First-principles data

1. ordered GaAs₀.₅Sb₀.₅ (R3m, rhombohedral), at the lattice parameters of In₂AsSb: optB88-vdW (remark: doubtful) mean density of states in a window of roughly ±0.2 eV centred on EF 0.113 states/eV per atom